First-principles data

crystal  space group  system  method  remark  result
hydroxylated monoclinic ZrO2(-111), with 4.5 bridging OH per nm²  -  reaction O-H* + Sn(NMe2)4 → O-Sn(NMe2)3* + HNMe2 (first ligand exchange), 1.33 nm² supercell  rev-vdW-DF2//r²SCAN+rVV10  not checked against measurements; includes a rearrangement of the surface  energy change on reactant adsorption (adsorbed minus separated) -1.85 eV
LaCl3(10-10)  -  reaction La* + 3 Cl* + 3 HNMe2(g) → La vacancy + La(NMe2)3(g) + 3 HCl(g) at a top La atom (originally bonded to 8 Cl), 1.96 nm² cell  ωB97M-V//r²SCAN+rVV10  r2SCAN+rVV10 missed its lab check on which materials etch  overall reaction energy per removed atom 9.94 eV
aqueous oxidation of the Si-H bond of SiH2(NH2)-H (a cluster model of hydrogen-rich nitride or polysilazane) by peracetic acid  -  multistep oxidation in 1 M etchant with 3 extra explicit solvent waters  ωB97M-V/SMD//B3LYP-D4  this method missed its lab check; probably overstates the barrier, as another protonated group would leave first  ΔG‡ component at 25 °C from the electronic energy in vacuum 21.2 kJ mol⁻¹; ΔΔG‡_solv (continuum model, 25 °C) 44.2 kJ mol⁻¹; ΔZPVE term in ΔG‡ (25 °C) -3.8 kJ mol⁻¹; thermal enthalpy term ΔH‡_therm of the Gibbs energy of activation at 25 °C -3.8 kJ mol⁻¹; entropic component of the activation free energy (−TΔS, 25 °C) 9.9 kJ mol⁻¹
HfO2  Pca2_1  substitutional tungsten on the hafnium site (W_Hf), charge 0, spin 1, about C1 symmetry, nucleus: Hf with 7 O at 2.03 to 2.25 Å, 3.48 Å from the atom with the most spin  r²SCAN on HSE06 geometries  the electron may be partly the host's own  Voronoi atomic spin population ρ 0.004 electrons
hexagonal La2O3  P-3m1  platinum interstitial migration, path: the lowest for long-range travel within one plane, charge +2  r²SCAN  a rival form or path lies close; not checked against measurements  lowest principal value of the elastic dipole difference, saddle point minus orientation-averaged ground state (positive = expansive) -3.9 eV; ΔP2 (ΔP1 ≤ ΔP2 ≤ ΔP3), principal values of the saddle-point elastic dipole minus the orientation-averaged ground-state dipole, positive = expansive -2.3 eV; maximum eigenvalue of the elastic dipole difference P_saddle − ⟨Pgs⟩, with ⟨ ⟩ the average over orientations (positive = expansive) 11.2 eV
Int-1 on the aqueous F⁻ pathway breaking the Ta-O bond of the cluster TaO(OH)2-OTaO(OH)2 (model of Ta2O5)  -  4 further explicit waters, etchant at 1 mol/L, a path on which the metal first binds the new group; at this point: with the bond whole and a new group other than water on the metal  B3LYP-D4/C-PCM  -  distance between the central Ta and the leaving O 1.877 angstrom; tantalum–fluorine distance in the new bond 1.999 angstrom; angle of the new bond relative to the bond to the leaving group 166 degrees
AlN  -  substitutional lithium on the aluminum site paired with a nitrogen vacancy defect (Li_Al–Vac_N), charge +2, spin 1/2, about Cs symmetry, nucleus: N with 4 Al at 1.87 to 1.90 Å, 2.91 Å from the atom with the most spin  HSE  -  smallest-magnitude principal value of the ¹⁴N hyperfine tensor 0.04 MHz; principal component of A(¹⁴N) with the second-largest magnitude 0.08 MHz; ¹⁴N hyperfine A-tensor eigenvalue with the largest absolute value 7.58 MHz; part of the ¹⁴N hyperfine constant a_iso due to core-electron spin polarization -2.35 MHz
Si2H6* dissociating to SiH3SiH2* + H* on Ni/Si-terminated NiSi(111) at 1.9 Me-amd/nm²  -  1.54 nm² cell, Me-amd: N,N'-dimethylacetamidinate  harmonic transition-state theory on r²SCAN+rVV10//rev-vdW-DF2  the same calculation in rev-vdW-DF2 missed its lab check on clean surfaces' barriers; an adsorbed state may be short-lived; the layer rearranges into a higher form than its reference, and a lower one may exist; the search may have missed a lower arrangement of the layer; getting through the layer probably has a higher barrier  base-10 logarithm of the forward reaction rate constant in s⁻¹ at 200 °C 11.3; base-10 logarithm of the forward reaction rate constant in s⁻¹ at 300 °C 11.3; base-10 logarithm of the forward reaction rate constant in s⁻¹ at 400 °C 11.3
an O vacancy near the interface of SiO2 on the polar faces of GaN  -  1.1 Å into the amorphous SiO2 from interface 2, the N face, (000-1), of GaN against SiO2, total charge 0, reaction: Si-Si + a free H atom → Si• + H-Si, or a bridge of H  HSE  one path at one site in one model; not checked against measurements  reactant-state energy relative to the neutral site and a H atom in vacuum 0.01 eV; transition-state energy referenced to the bare neutral site and an isolated H atom 0.68 eV; final-state energy relative to the neutral site and a free H atom -1.05 eV
amorphous GaZnO_x (Ga/Zn = 1/5)  -  O atom (neighbours Ga at 1.88 Å (which has 4 O), Zn at 1.97 Å (4 O), Zn at 2.01 Å (3 O), Zn at 2.03 Å (4 O); 3.19 Å from the defect) at an O vacancy (charge +2; the missing O was bonded to 2 Ga and 1 Zn; nearest metals Zn at 2.3 Å, Ga at 2.9 Å, Ga at 2.9 Å, Zn at 3.0 Å and Zn at 3.2 Å)  HSE06 ΔSCF on r²SCAN geometries  not checked against measurements; a learned potential made the glass; includes a lasting rearrangement of the glass; without the cell's charged background, about 0.2 eV higher per unit of positive charge  O 1s core-level shift (CLS) from the mean O binding energy in the pristine film 0.48 eV
amorphous multicomponent oxide with In, Ga and Zn cations in a mole ratio of 2:1:3  -  O atom (bonded to 3 In; 3.38 Å from the defect) at interstitial H (charge -1; as a hydroxyl; nearest metals Zn at 2.5 Å, In at 2.7 Å, Zn at 2.7 Å, Zn at 2.8 Å and In at 3.1 Å)  r²SCAN  such values missed their lab check; a learned potential made the glass; metals trap two of the electrons, and in HSE06 such forms are almost never as stable as charge +1; includes a lasting rearrangement of the glass  ¹⁷O quadrupolar coupling constant C_Q 4.52 MHz; η (EFG) 0.47
sphalerite (SZn)  -  sulfur vacancy defect (Vac_S), total magnetic moment 1 μB for q = -1 and 0 μB for q = -2  DD-r²SCAN + one-dimensional multiphonon theory with HSE06 coupling  other routes probably dominate; such values missed their lab check badly, and real capture can be far faster  direct multiphonon electron capture cross-section at 300 K, charge state -1 1.8e-19 cm²
amorphous In-Zn oxide (In:Zn = 1:2)  -  Zn atom (bonded to 3 O and 1 H; to 4 O without the defect; 1.94 Å from the defect) at an O vacancy holding one H (charge -1; as H on metal; the missing O was bonded to 4 Zn; nearest metals Zn at 1.7 Å, Zn at 1.7 Å, Zn at 1.9 Å, Zn at 2.3 Å and Zn at 3.2 Å)  HSE06 on r²SCAN geometries  such values missed their lab check; a learned potential made the glass; it may ionize in a larger cell; metals trap two of the electrons, and in HSE06 such forms are almost never as stable as charge +1  QCC C_Q for Zn-67 -20.0 MHz
amorphous multicomponent oxide with In, Ga and Zn cations in a mole ratio of 1:1:4  -  hydroxyl's O at interstitial H (charge +1)  r²SCAN with half a core hole  such values missed their lab check; a learned potential made the glass; most sites include a lasting rearrangement of the glass  mean change in the oxygen K-edge X-ray absorption onset energy of the same atom on introducing the defect (4 sites coordinated to 1 Ga and 2 Zn) 1.92 eV; mean change in the oxygen K-edge X-ray absorption onset energy of the same atom on introducing the defect (6 sites coordinated to 1 In and 2 Zn) 1.97 eV; O K-edge NEXAFS onset shift from the defect-free reference at the same atom, averaged over 5 sites with 3 Zn nearest neighbors 2.02 eV; average shift in the center of gravity of the O K-edge absorption spectrum relative to the same atom without the defect (23 sites) 1.34 eV; change in centroid energy of an atom's O K-edge absorption on introducing the defect, lowest of 23 sites 0.92 eV; O K-edge XAS center-of-mass shift relative to the same atom with no defect (top of the range over 23 sites) 1.86 eV
hydroxylated wz-ZnO(0001) (5.6 μ-OH nm⁻²)  -  Mo atom (bonded to 6 F, and to O of the surface) of intact adsorbed MoF6, adsorption density 0.92 nm⁻²  r²SCAN on r²SCAN+rVV10 geometries  the slab has an unscreened polarization field; partly dissociated, with a bond stretched by over 18%; a bond of the surface opens; less sure, as electrons probably drifted into a level that the hole pulls down  Mo Bader charge (core-hole state, incl. hole charge) 2.71 e; Bader electrons gained by the adsorbate upon core-hole creation (overestimates the charge transfer) 0.69
zircon-type HfO4Si  -  substitutional fluorine on the oxygen site paired with substitutional lanthanum on the hafnium site (F_O–La_Hf), charge -1, spin 1/2, about Cs symmetry, nucleus: O with 1 Si at 1.64 Å and 2 Hf at 2.12 to 2.17 Å, 2.88 Å from the atom with the most spin  HSE  this charge is never the stable one  p contribution to the site's PAW-sphere spin magnetisation 0.033 electrons
amorphous InGaO_x (In/Ga = 1/2)  -  O atom (bonded to 2 In and 1 Ga; 3.78 Å from the defect) at an O vacancy (charge +2; the missing O was bonded to 2 In and 1 Ga; nearest metals In at 2.2 Å, In at 2.3 Å, Ga at 2.8 Å, Ga at 3.3 Å and Ga at 3.5 Å)  r²SCAN  such values missed their lab check; a learned potential made the glass; includes a lasting rearrangement of the glass  ¹⁷O quadrupolar coupling constant C_Q 5.34 MHz; η (EFG) 0.20
bare (111)-oriented Ir  -  band of the antisymmetric C-H stretch of CH3 bonded to Al and Ir (the lower in wavenumber of 2 such; one mode per cell) at the reacting site before the step Cl* + AlMe2* → AlMe2Cl (earlier: AlMe2Cl monomer dissociates at its bond to Cl), cell area 1.0 nm²  GGA-PBEsol  such values missed their lab check in r2SCAN+rVV10  band position (harmonic approximation) 2954 1/cm
gas-phase addition MoO2Cl2 + SiCl(CH3)3 → MoO(Si(CH3)3(O))Cl3  -  -  ωB97M-V//ωB97X-D3(BJ)  not checked against measurements  reaction enthalpy ΔHr (298 K) -24.8 kJ mol⁻¹; Gibbs free energy of the products relative to the reactants at 100 °C and 1 bar 40.9 kJ mol⁻¹; Gibbs free energy of the products relative to the reactants at 200 °C and 1 bar 59.6 kJ mol⁻¹; Gibbs free energy of the products relative to the reactants at 300 °C and 1 bar 78.3 kJ mol⁻¹; Gibbs free energy of the products relative to the reactants at 400 °C and 1 bar 96.9 kJ mol⁻¹
β2(2×4) GaAs (001) slab with an otherwise bare surface  -  reaction PH3(g) + Cl* → PH2* + HCl(g) (exchange with a surface group; the molecule's H atom bonds to the surface group's Cl atom, and the rest of the molecule stays on the surface) at a surface Ga atom at the trench's edge, adjacent As-H group, surface supercell of 2.55 nm²  r²SCAN+rVV10  not checked against measurements; a higher saddle may lie on the way; the barrier may be largely the molecule's release from another site; the path ends above the lowest product, and the step's own rise may be far lower  effective energy barrier including the desorption step (largest climb from any state to any later state) 2.27 eV
Si  -  substitutional aluminum impurity paired with an iron interstitial (Al_Si–Fe_i), charge +1, Cs symmetry, atom: the defect's Al, with 4 Si and 1 Fe as neighbours  HSE06 at r²SCAN's lattice  -  ωE (stiffest axis, all other atoms clamped, 64-site cell, 1 k-point) 433 1/cm
θ-Al2O3  C2/m  zinc interstitial migration, path: the lowest for long-range travel along one line, charge +2  GGA-PBEsol  not checked against measurements  lowest principal value of the elastic dipole difference, saddle point minus orientation-averaged ground state (positive = expansive) -17.9 eV; ΔP2 (ΔP1 ≤ ΔP2 ≤ ΔP3), principal values of the saddle-point elastic dipole minus the orientation-averaged ground-state dipole, positive = expansive 0.9 eV; maximum eigenvalue of the elastic dipole difference P_saddle − ⟨Pgs⟩, with ⟨ ⟩ the average over orientations (positive = expansive) 12.1 eV
SiF3CH3* dissociation to SiF2CH3* + F* on the Ti5Si3(0001) surface exposing both Si and Ti  -  -  RPBE//rev-vdW-DF2  not checked against measurements; the program warned about an electronic state  ΔEr (each adsorbed species calculated separately) -1.32 eV
inward diffusion of H at the TiN(100) surface  -  the most weakly bound atom of an adsorbed layer of 9.8 H atoms/nm² (7 per cell), with the others left on the surface, from its most stable site on the surface to that up to 2.15 Å deep  rev-vdW-DF2  not checked against measurements; metastable, as a structure with two adatoms bonded lies lower; the saddle leads to a state with another adatom moved; not the effective barrier, as the route passes a lower minimum that would trap the atom  energy of the saddle point relative to the starting site, without zero-point energy 1.62 eV
Ru  P63/mmc  cleavage through a sheet of Al on Ru sites in the (0001) plane, 15.79 Al per nm² or 1 per primitive cell of the plane, neutral cell, cut between atomic planes 2.13 Å apart  r²SCAN  -  traction at a rigid opening displacement of 2.2 Å 4.83 GPa
zinc-blende phase of Al0.67Sc0.33N in which hafnium substitutes for 2.08% of the cations and carbon for 2.08% of the anions  -  fully relaxed, single Al31Sc16HfCN47 SQS  r²SCAN+rVV10  -  cell volume normalised by the number of cation sites 23.50 Å3
extra O atom at an interstitial site near the amorphous Al2O3/amorphous SiO2 interface  -  in a-Al2O3, 2.6 Å from interface 1, bonded to 1 Al + 1 Si for q = +1 and 1 Al + 1 Si for q = -2  HSE  one site in one model; a metastable level; the glass itself may hold the carrier; the defect moves or rebonds away from this site; this method missed its lab check  vertical defect level above the valence band edge of amorphous Al2O3, charge state +1 to 0 2.95 eV; reorganisation energy released in charge state 0 after vertical charge transition from +1 1.96 eV; vertical defect level above the valence band edge of amorphous Al2O3, charge state 0 to +1 -0.21 eV; reorganisation energy released in charge state +1 after vertical charge transition from 0 1.20 eV; total mass-weighted displacement, +1/0 3.9 amu^½ Å
cubic Y2O3  Ia-3  Mn migration by the interstitial mechanism, path: the lowest for long-range travel, charge +3  HSE  depends on the cell's size; a rival form or path lies close; not checked against measurements  migration volume (positive if pressure raises the barrier) -4.1 Å3
a bilayer of ZrSSe (S-Zr-Se from the bottom) on ZrS2 sliding from AbC AbC to AbC BcA stacking  -  sites lettered from the bottom, anions in capitals, strained to a common lattice  r²SCAN+rVV10  not checked against measurements  E_bind in the AbC AbC stacking 16.90 meV Å⁻²; sliding barrier starting from the AbC AbC stacking configuration 25.58 meV per unit cell; sliding barrier per area out of AbC AbC stacking 2.153 meV Å⁻²; interlayer sliding barrier out of the AbC BcA stacking 3.97 meV per unit cell; maximum interlayer shear stress for sliding out of AbC AbC stacking 410 MPa
Ge4SSe3  P-1  substitutional palladium on the germanium site (Pd_Ge), ordered alloy, Wyckoff 2i, site coordination 1 S + 2 Se, d_avg = 2.53 Å  r²SCAN+rVV10 with HSE06 band edges  -  maximum stable charge state 0.00 e; minimum stable charge q_min -2 e
bixbyite In2O3  Ia-3  N on O's site next to a vacancy of O, net spin 1 μB at charge +2 and 0 μB at charge +1, in a metastable form at charge +2  HISS  one charge is never the lowest (negative U); such values missed their lab check  relaxation energy in charge state +2, from the equilibrium geometry of charge state +1 1.10 eV; Huang–Rhys factor on the q = +2 potential energy surface, starting from the q = +1 structure 43; effective phonon energy ħΩ in charge state +2, along the +2/+1 configuration coordinate 22 meV; relaxation energy in charge state +1, from the equilibrium geometry of charge state +2 1.35 eV; Huang–Rhys factor on the q = +1 potential energy surface, starting from the q = +2 structure 39; effective phonon energy ħΩ in charge state +1, along the +2/+1 configuration coordinate 32 meV
near-interfacial Si-site C in the Al2O3/4H-SiC(0001) system  -  Si-face (0001) 4H-SiC/Al2O3 interface 1, 1.0 Å into the 4H-SiC, 3C+1O coordination  HSE  one site in one model; a metastable level; includes a wider rearrangement of the stack; not converged with the cell's size; an unsure charge correction; this method missed its lab check  -1/-2 CTL referenced to the 4H-SiC VBM 1.53 eV; -1/-2 transition level below the CBM of 4H-SiC 1.60 eV; (-1/-2) charge transition level above the VBM of amorphous Al2O3 3.13 eV; EC − Et (-1/-2, a-Al2O3) 2.31 eV